First-principles data

formula; space group; method; energy of mixing from Sb4S3Te3 and Sb4Se3Te3 in the P1 structure [meV/atom]
Sb8Se5STe6; #1; PBE+D3(BJ); 0.388